Compound & Symmetry & Functional & Remark & E$_f$ [eV atom⁻¹] \\
\hline
orthorhombic TiRuSi & Pnma, no. 62 & r²SCAN & - & -0.9 \\
orthorhombic Zr$_3$MoRu$_2$Si$_3$ & Amm2, no. 38 & GGA-PBEsol & - & -0.9 \\
Cs2TaBr4I2 & I4/mmm & HSE & - & -1.4 \\
orthorhombic AtBr$_2$Cl & Cmc2$_1$, no. 36 & DFT-LDA & - & -0.5 \\
PbIn2O4 & Fd-3m & r²SCAN & - & -1.7 \\
monoclinic LiTlCl$_4$ & C2/m, no. 12 & optB86b-vdW & doubtful: it includes the strain energy of another functional's geometry & -1.2 \\
rhombohedral Ba$_4$SrCa$_2$ & R$\bar{3}$m, no. 166 & HSE & - & 0.0 \\
trigonal BeTlSbCl$_6$ & P3, no. 143 & r2SCAN+rVV10 & - & -1.3 \\